Calculated properties

ordered Sn$_{0.5}$Ge$_{0.5}$Se$_{0.5}$Te$_{0.5}$ (Pmm2) by GGA-PBE → theoretical VBM–CBM gap 0.00 eV